{"compound": "Dy2MoO6", "space_group": "C2/c", "system": "temperature: 300", "method": "r²SCAN+U", "κL along c at 300 K (r2SCAN+U, phonon BTE) [W m⁻¹ K⁻¹]": 3.38}
{"compound": "hexagonal perovskite BaNiO₃", "system": "temperature: 300", "method": "r²SCAN+U+rVV10", "κL along c at 300 K (r2SCAN+U, phonon BTE) [W m⁻¹ K⁻¹]": 43.83}
{"compound": "KCuO2", "space_group": "Cmcm", "system": "temperature: 300", "method": "r²SCAN+U", "κL along c at 300 K (r2SCAN+U, phonon BTE) [W m⁻¹ K⁻¹]": 13.20}
{"compound": "CsKTi4V6O24", "space_group": "R-3", "system": "temperature: 300", "method": "r²SCAN+U", "κL along c at 300 K (r2SCAN+U, phonon BTE) [W m⁻¹ K⁻¹]": 1.32}